Simulation summary

- gaseous BCl3(OMe2), name: trichloro(dimethyl ether)boron: ωB97X-D3(BJ) charge on the B atom from Hirshfeld population analysis (HPA) 0.10 e, minimum Hirshfeld atomic charge q(Cl) -0.16 e, most positive Hirshfeld charge on a single Cl atom -0.14 e, Hirshfeld charge on the dimethyl ether ligand 0.35 e
- gaseous BCl(PH3)⁺, doublet, cation of: chloro(phosphine)boron: ωB97X-D3(BJ) charge on the B atom from Hirshfeld population analysis (HPA) 0.17 e, charge on the Cl atom from Hirshfeld population analysis (HPA) 0.14 e, net Hirshfeld charge of the phosphine fragment 0.69 e, Hirshfeld spin on B 0.68, Hirshfeld spin on Cl 0.13, phosphine ligand Hirshfeld spin population 0.20
- gaseous B(SMe)3⁻, doublet, anion of: tris(methanethiolato)borane: ωB97X-D3(BJ) (remark: the ion is at best metastable) charge on the B atom from Hirshfeld population analysis (HPA) -0.14 e, least positive Hirshfeld charge on one methanethiolato ligand -0.29 e, most positive Hirshfeld charge on one methanethiolato ligand -0.28 e, Hirshfeld spin on B 0.52, lowest Hirshfeld spin population on one methanethiolato ligand 0.16, highest Hirshfeld spin population on one methanethiolato ligand 0.17
- gaseous BCl(OiPr)⁺, singlet, cation of: chloro(isopropoxo)boron: ωB97X-D3(BJ) charge on the B atom from Hirshfeld population analysis (HPA) 0.47 e, charge on the Cl atom from Hirshfeld population analysis (HPA) 0.20 e, Hirshfeld charge on the isopropoxide ligand 0.33 e
- gaseous BCl2(OEt)⁺, doublet, cation of: dichloro(ethoxy)borane: ωB97X-D3(BJ) charge on the B atom from Hirshfeld population analysis (HPA) 0.26 e, Hirshfeld charge q(Cl) per atom 0.09 e, net Hirshfeld charge on the ethoxide ligand 0.55 e, Hirshfeld spin on B 0.01, Hirshfeld spin density on each chlorine atom 0.06, Hirshfeld spin population on the ethoxy ligand 0.88
- gaseous BH3(NHMe2)⁺, doublet, cation of: (dimethylamine)trihydridoboron: ωB97X-D3(BJ) charge on the B atom from Hirshfeld population analysis (HPA) 0.15 e, minimum q_Hirshfeld among terminal H ligands of the central B atom -0.02 e, max q_Hirshfeld(terminal H on central B) 0.10 e, Hirshfeld charge on the dimethylamine ligand 0.67 e, Hirshfeld spin on B 0.44, min. Hirshfeld spin pop. per terminal H on central B 0.02
- gaseous BF(OH2)⁻, doublet, in loosely held pieces, anion of: aquafluoroboron: ωB97X-D3(BJ) charge on the B atom from Hirshfeld population analysis (HPA) -0.14 e, charge on the F atom from Hirshfeld population analysis (HPA) -0.27 e, Hirshfeld spin on B 0.77, Hirshfeld spin on F 0.11
- gaseous B(allyl)Cl2, name: (allyl)dichloroborane: ωB97X-D3(BJ) charge on the B atom from Hirshfeld population analysis (HPA) 0.18 e, Hirshfeld charge of the allyl group -0.06 e, Hirshfeld charge q(Cl) per atom -0.05 e
- gaseous BBrI2⁺, doublet, rearranged, cation of: bromodiiodoborane: ωB97X-D3(BJ) charge on the B atom from Hirshfeld population analysis (HPA) 0.09 e, charge on the Br atom from Hirshfeld population analysis (HPA) 0.15 e, Hirshfeld charge q(I) per atom 0.38 e, Hirshfeld spin on B 0.02, Hirshfeld spin on Br -0.01, Hirshfeld spin density on each iodine atom 0.49
- gaseous BH2Et, name: ethylborane: ωB97X-D3(BJ) charge on the B atom from Hirshfeld population analysis (HPA) 0.17 e, Hirshfeld net atomic charge of each hydrogen atom bonded only to the central boron atom -0.06 e, Hirshfeld charge of the ethyl ligand -0.05 e
- gaseous BEtCl, name: chloro(ethyl)boron: ωB97X-D3(BJ) charge on the B atom from Hirshfeld population analysis (HPA) 0.09 e, Hirshfeld charge of the ethyl ligand -0.04 e, charge on the Cl atom from Hirshfeld population analysis (HPA) -0.05 e, Hirshfeld spin on B 0.74, spin population (Hirshfeld) of the ethyl fragment 0.13, Hirshfeld spin on Cl 0.13
- gaseous BBr2I⁻, doublet, anion of: dibromoiodoborane: ωB97X-D3(BJ) charge on the B atom from Hirshfeld population analysis (HPA) -0.17 e, Hirshfeld charge q(Br) per atom -0.27 e, charge on the I atom from Hirshfeld population analysis (HPA) -0.29 e, Hirshfeld spin on B 0.65, Hirshfeld spin density on each bromine atom 0.11, Hirshfeld spin on I 0.13
- gaseous BH3(NHMe2), name: (dimethylamine)trihydridoboron: ωB97X-D3(BJ) charge on the B atom from Hirshfeld population analysis (HPA) -0.09 e, Hirshfeld net atomic charge of each hydrogen atom bonded only to the central boron atom -0.11 e, Hirshfeld charge on the dimethylamine ligand 0.41 e
- gaseous BBr3(thf)⁺, doublet, cation of: tribromo(tetrahydrofuran)boron: ωB97X-D3(BJ) charge on the B atom from Hirshfeld population analysis (HPA) 0.10 e, minimum Hirshfeld atomic charge q(Br) -0.01 e, most positive Hirshfeld charge on a single Br atom 0.18 e, Hirshfeld charge on the tetrahydrofuran ligand 0.57 e, Hirshfeld spin on B 0.02, minimum Hirshfeld atomic spin population ρs(Br) 0.00
- gaseous BMe2(NCO)⁻, doublet, anion of: (isocyanato)dimethylborane: ωB97X-D3(BJ) (remark: the ion is at best metastable) charge on the B atom from Hirshfeld population analysis (HPA) 0.12 e, Hirshfeld charge per methyl ligand -0.17 e, Hirshfeld charge on the isocyanato ligand -0.76 e, Hirshfeld spin on B 0.11, Hirshfeld fragment spin population per methyl ligand 0.03, Hirshfeld spin population on the isocyanato ligand 0.84
- gaseous BMe2I⁻, doublet, anion of: iododimethylborane: ωB97X-D3(BJ) (remark: the ion is at best metastable) charge on the B atom from Hirshfeld population analysis (HPA) -0.13 e, Hirshfeld charge per methyl ligand -0.24 e, charge on the I atom from Hirshfeld population analysis (HPA) -0.38 e, Hirshfeld spin on B 0.65, Hirshfeld fragment spin population per methyl ligand 0.12, Hirshfeld spin on I 0.10
- gaseous BMe3(OH2)⁻, doublet, in loosely held pieces, anion of: aquatrimethylboron: ωB97X-D3(BJ) (remark: the ion is at best metastable) charge on the B atom from Hirshfeld population analysis (HPA) 0.02 e, Hirshfeld spin on B 0.03
- gaseous BHBr, name: bromohydridoboron: ωB97X-D3(BJ) charge on the B atom from Hirshfeld population analysis (HPA) 0.06 e, charge on the H atom from Hirshfeld population analysis (HPA) -0.04 e, charge on the Br atom from Hirshfeld population analysis (HPA) -0.02 e, Hirshfeld spin on B 0.78, Hirshfeld spin on H 0.07, Hirshfeld spin on Br 0.15
- gaseous BCl(NEt2)⁺, singlet, cation of: chloro(diethylamido)boron: ωB97X-D3(BJ) charge on the B atom from Hirshfeld population analysis (HPA) 0.36 e, charge on the Cl atom from Hirshfeld population analysis (HPA) 0.18 e, Hirshfeld charge on the NEt2 ligand 0.46 e
- gaseous B(CF3), name: (trifluoromethyl)boron: ωB97X-D3(BJ) charge on the B atom from Hirshfeld population analysis (HPA) 0.10 e, trifluoromethyl group charge (Hirshfeld) -0.10 e
- gaseous BCl(AsH3)⁻, doublet, rearranged, anion of: (arsine)chloroboron: ωB97X-D3(BJ) charge on the B atom from Hirshfeld population analysis (HPA) -0.26 e, charge on the Cl atom from Hirshfeld population analysis (HPA) -0.31 e, Hirshfeld spin on B 0.67, Hirshfeld spin on Cl 0.11
- gaseous BH3(NH3)⁺, doublet, cation of: amminetrihydridoboron: ωB97X-D3(BJ) charge on the B atom from Hirshfeld population analysis (HPA) 0.19 e, minimum q_Hirshfeld among terminal H ligands of the central B atom -0.01 e, max q_Hirshfeld(terminal H on central B) 0.11 e, Hirshfeld ligand charge q(NH₃) 0.60 e, Hirshfeld spin on B 0.47, min. Hirshfeld spin pop. per terminal H on central B 0.02
- gaseous BFBr⁻, singlet, anion of: bromofluoroboron: ωB97X-D3(BJ) charge on the B atom from Hirshfeld population analysis (HPA) -0.21 e, charge on the F atom from Hirshfeld population analysis (HPA) -0.18 e, charge on the Br atom from Hirshfeld population analysis (HPA) -0.61 e
- gaseous BMe(OH2)⁺, doublet, cation of: aqua(methyl)boron: ωB97X-D3(BJ) charge on the B atom from Hirshfeld population analysis (HPA) 0.32 e, net Hirshfeld charge on the Me ligand 0.11 e, Hirshfeld charge on the aqua ligand 0.57 e, Hirshfeld spin on B 0.79, CH3 spin population (Hirshfeld) 0.10, Hirshfeld spin population on the aqua ligand 0.1